hexagonal CuLu3GeS7 (P63, hexagonal), at 7.5 GPa
functional: MACE-MPA-0+D3(BJ) (machine-learned potential)
average volume per atom: 17.4 Å³ per atom